Calculated properties

formula	symmetry	system	theory	result
ordered Sn0.5Ge0.5	R-3m, rhombohedral	under biaxial strain of -1.5% in the (0001) plane	DFT (PBEsol)	lattice parameter a 4.258 Å; length of lattice vector c 21.35 Å; crystal density 5.686 g/cm^3; average nearest-neighbor distance ⟨dNN⟩ 2.539 Å; minimum first-shell coordination distance d_min of Ge 2.455 Å; d_max from Ge to its first coordination shell 2.624 Å
ThGa2	P6/mmm, hexagonal	-	PET-OMat-S (machine-learned potential)	lowest Γ-point phonon frequency excluding acoustic modes (imaginary reported as negative) 56.94 cm-1
ordered In0.5Al0.5N	P-4m2, tetragonal	-	PW91	effective mass of electrons 0.16 m_0
CaCu2PbSe4	I-4, tetragonal	-	MACE-MPA-0 (machine-learned potential)	bulk elastic modulus 42 GPa
ordered In0.5Ga0.5Se	I222, orthorhombic	at the lattice parameters of InGaTe2	HSE06@PBE	computed minimum direct band gap 1.032 eV
ZrNCl	R-3m, rhombohedral	(0001) in-plane biaxial strain of -4.5%, no out-of-plane cell relaxation	DFT-LDA	effective mass of electrons 0.72 m_0
CaSn2ZnS4	P4mm, tetragonal	under an applied pressure of 2 GPa	rVV10	average volume per atom 22.8 Å^3/atom
ordered Ge2.5Si0.5N4	Pm, monoclinic	uniaxially strained by +1% along [010], zero transverse strain	DFT-LDA	effective mass of electrons 0.31 m_0